CCSD(T) with measured sublimation enthalpies gives the reaction Ru(EtCp)2(g) + 4 chd(g) → Ru(s) + 19/3 C6H6(g) + 6 H2(g) (chd: 1,3-cyclohexadiene) a 298 K reaction enthalpy of 0.18 eV.
ωB97M-V with measured sublimation enthalpies gives MoCl4(g) + 2 CH3CH(CH3)OH(g) → Mo(s) + 2 CH3C(CH3)O(g) + 4 HCl(g) (remark: this method missed its lab check) a 298 K reaction enthalpy of 0.64 eV.
ωB97M(2) with measured sublimation enthalpies predicts that the reaction Rh(C2H4)2Cp(g) + 18 HCOOH(g) → Rh(s) + 27 CO(g) + 31/2 H2(g) + 9 H2O(g) (remark: the same calculation in ωB97M-V missed its lab check) has a 298 K reaction enthalpy of 15.55 eV.